Computed values

Q: What does PBE0-D3(BJ) on r2SCAN+rVV10 geometries give for one H2O molecule in amorphous La2Si2O7 (at one cell's bottleneck, in a ring of 3 La, 1 Si and 4 O atoms, centred 1.66 Å from the nearest atom of the undisturbed glass, closest contact H to O 1.40 Å) (remark: not checked against measurements; a learned potential made the glass; bonds of the glass change; for the intact gas, which may also react with the glass; a lower site may be missing)?
A: The bottleneck energy of the easiest diffusion path through the glass, relative to the most stable site is 1.74 eV.

Q: What does r2SCAN on r2SCAN+rVV10 geometries give for one HCl molecule in a-GeSe2 (at one cell's bottleneck, centred 1.69 Å from the nearest atom of the undisturbed glass, closest contact H to Se 2.20 Å) (remark: not checked against measurements; a learned potential made the glass; the gas only turns or shifts at the saddle; the barrier is only a lower bound for its path; a lower path may be missing; counted from a lower form of the glass; the top is approximate, as no saddle converged)?
A: The bottleneck energy of the easiest diffusion path through the glass, relative to the most stable site is 1.19 eV.